{"compound": "Ba3Sb2O6", "space_group": "C2/m", "method": "r2SCAN", "minimum antimony–oxygen bond distance d_min [angstrom]": 1.99, "minimum barium–oxygen bond distance d_min [angstrom]": 2.55}
{"compound": "Ce2OSBr2", "space_group": "Pmc2_1", "method": "r²SCAN+rVV10 shifted to the HSE06 gap", "computed absorption onset relative to the band gap [eV]": 0.01, "optical absorption edge at 10 μm⁻¹ (direct transitions only) [eV]": 5.32, "589 nm absorption coefficient due to k-conserving transitions [per μm]": 0.00, "ideal solar cell efficiency for a 0.5 μm thick absorber with direct absorption only [%]": 8.9}
{"compound": "C18H16BrFO2", "space_group": "P1", "method": "r²SCAN+rVV10", "effective electron mass at 2° to the b* axis [m_e]": 3.0, "conduction-band effective mass at 2° from the a axis [m_e]": 12}
{"compound": "Sr2PdGa2", "space_group": "C2/m", "method": "r2SCAN", "electron occupation of the 4d subshell per palladium atom": 9.4, "centroid of the occupied Pd 4d PDOS (EF = 0) [eV]": -3.25, "electron occupation of the 4s subshell per gallium atom": 1.5, "centroid of the occupied Ga 4s PDOS (EF = 0) [eV]": -5.96, "electron occupation of the 4p subshell per gallium atom": 2.6, "centroid of the occupied Ga 4p PDOS (EF = 0) [eV]": -1.74}
{"compound": "MgBe2S3", "space_group": "Cc", "method": "GW (G0W0 from r²SCAN)", "computed smallest direct band-gap energy Eg,dir [eV]": 5.22, "Z factor at the valence band edge": 0.80, "Z factor at the conduction band edge": 0.83}
{"compound": "Fr4VS4", "space_group": "P4_2/nmc", "method": "r²SCAN+rVV10", "V magnetic moment [μB]": 0.88}
{"compound": "C12H8AgAsF6N4S", "space_group": "P-1", "method": "r²SCAN+rVV10", "minimum carbon–hydrogen bond distance d_min [angstrom]": 1.08, "minimum carbon–nitrogen bond distance d_min [angstrom]": 1.32, "minimum carbon–sulfur bond distance d_min [angstrom]": 1.71, "minimum arsenic–fluorine bond distance d_min [angstrom]": 1.74, "minimum silver–nitrogen bond distance d_min [angstrom]": 2.23}
{"compound": "Sr2Gd2Ge2O", "space_group": "I4/mmm", "method": "r2SCAN", "ωp [eV]": 1.40, "RMS Fermi velocity [×10⁵ m/s]": 4.80, "resistivity–mean free path product (ρλ) [×10⁻¹⁶ Ω m²]": 132, "ωp,min [eV]": 0.92, "maximum plasma frequency [eV]": 1.59, "ρλ product along the best axis [×10⁻¹⁶ Ω m²]": 109}